First-principles data

Within r²SCAN on HSE06 geometries, the complex formed by a fluorine interstitial defect and a niobium-on-zirconium substitution in baddeleyite (ZrO2) (charge -2, spin 1, about C1 symmetry, nucleus: O with 3 Zr at 2.14 to 2.22 Å and 1 Nb at 2.22 Å, 2.22 Å from the atom with the most spin) (remark: in a test radical the isotropic part was over 25% off the all-electron value) is found to have an isotropic ¹⁷O HFCC of -1.27 MHz and an anisotropic part b of the ¹⁷O hyperfine interaction (A∥ = a_iso + 2b) of 1.34 MHz.
Within DD-PBE0 on HSE06 geometries, the complex formed by a copper interstitial defect and a sulfur-on-oxygen substitution in m-HfO2 (charge 0, spin 1/2, on the O site with 3 Hf at a mean 2.08 Å, about C1 symmetry, nucleus: O with 4 Hf at 2.14 to 2.28 Å, 3.01 Å from the atom with the most spin) (remark: this charge is never the stable one) is found to have an isotropic ¹⁷O HFCC of -14.2 MHz, an anisotropic part b of the ¹⁷O hyperfine interaction (A∥ = a_iso + 2b) of -7.23 MHz, an oxygen-17 quadrupole coupling constant (QCC) of -0.43 MHz and an atomic spin population (Voronoi partitioning) of 0.067 electrons.
Within PBEsol on HSE06 geometries, B on Mg's site next to Ti on Mg's site in MgO [Fm-3m] (charge -1, spin 1, about Cs symmetry, nucleus: O with 5 Mg at 1.96 to 2.07 Å, 3.68 Å from the atom with the most spin, mean of 2 alike) is found to have an isotropic ¹⁷O HFCC of -12.4 MHz, an anisotropic part b of the ¹⁷O hyperfine interaction (A∥ = a_iso + 2b) of -2.09 MHz, an oxygen-17 quadrupole coupling constant (QCC) of 1.21 MHz and an atomic spin population (Voronoi partitioning) of 0.030 electrons.
The complex formed by a tungsten-on-hafnium substitution and a carbon-on-oxygen substitution in HfZrO4 [No. 7] (polar orthorhombic phase, Hf and Zr in alternate (001) planes, charge -1, spin 1/2, on the O site with 1 Hf and 2 Zr at a mean 2.11 Å, about C1 symmetry, nucleus: O with 1 W at 2.02 Å, 1 Zr at 2.15 Å and 1 Hf at 2.16 Å, 2.02 Å from the atom with the most spin) was studied in PBEsol on HSE06 geometries, where its isotropic ¹⁷O HFCC equals 1.45 MHz, its anisotropic part b of the ¹⁷O hyperfine interaction (A∥ = a_iso + 2b) equals -4.79 MHz, its oxygen-17 quadrupole coupling constant (QCC) equals 2.23 MHz and its atomic spin population (Voronoi partitioning) equals 0.049 electrons.
The complex formed by a magnesium-on-titanium substitution and a magnesium-on-titanium substitution in rutile (TiO2) (charge -1, spin 1/2, about C1 symmetry, nucleus: O with 1 O at 1.32 Å, 1 Mg at 2.07 Å and 1 Ti at 2.16 Å, with the most spin) was studied in HSE06 (remark: this charge is never the stable one), where its isotropic ¹⁷O HFCC equals -44.6 MHz, its anisotropic part b of the ¹⁷O hyperfine interaction (A∥ = a_iso + 2b) equals -83.5 MHz, its atomic spin population (Voronoi partitioning) equals 0.476 electrons, its s-orbital spin population in the atom's PAW sphere equals 0.008 electrons and its net p-electron spin within the atom's projector augmented-wave sphere equals 0.395 electrons.
C on O's site next to C on O's site in β-Ga2O3 [C2/m] (charge +1, spin 1/2, on the O site with 3 Ga at a mean 1.91 Å and the O site with 3 Ga at a mean 1.91 Å, about Ci symmetry, nucleus: O with 3 Ga at 1.81 to 1.95 Å, 3.36 Å from the atom with the most spin, mean of 2 alike) was studied in HSE06, where its isotropic ¹⁷O HFCC equals -8.61 MHz, its anisotropic part b of the ¹⁷O hyperfine interaction (A∥ = a_iso + 2b) equals -2.80 MHz, its oxygen-17 quadrupole coupling constant (QCC) equals 6.77 MHz, its quadrupole asymmetry parameter equals 0.07, its atomic spin population (Voronoi partitioning) equals 0.015 electrons and its s-orbital spin population in the atom's PAW sphere equals 0.001 electrons.
Within DD-PBE0 on HSE06 geometries, the complex formed by a nitrogen-on-oxygen substitution and a gallium-on-aluminum substitution in θ-Al2O3 (charge 0, spin 1/2, on the Al site with 4 O at a mean 1.77 Å and the O site with 3 Al at a mean 1.79 Å, about C1 symmetry, nucleus: O with 3 Al at 1.76 to 1.88 Å, 2.9 Å from the atom with the most spin) is found to have an isotropic ¹⁷O HFCC of -4.60 MHz, an anisotropic part b of the ¹⁷O hyperfine interaction (A∥ = a_iso + 2b) of -3.61 MHz, an oxygen-17 quadrupole coupling constant (QCC) of 3.71 MHz and an atomic spin population (Voronoi partitioning) of 0.020 electrons.
The complex formed by a hydrogen interstitial defect and a fluorine-on-oxygen substitution in α-quartz GeO2 [No. 152] (charge +1, spin 1/2, about C1 symmetry, nucleus: O with 2 Ge at 1.75 to 1.76 Å, 1.76 Å from the atom with the most spin) was studied in HSE06 (remark: this charge is never the stable one), where its isotropic ¹⁷O HFCC equals -41.7 MHz, its anisotropic part b of the ¹⁷O hyperfine interaction (A∥ = a_iso + 2b) equals -20.0 MHz, its oxygen-17 quadrupole coupling constant (QCC) equals -6.74 MHz, its quadrupole asymmetry parameter equals 0.77, its atomic spin population (Voronoi partitioning) equals 0.110 electrons and its s-orbital spin population in the atom's PAW sphere equals 0.005 electrons.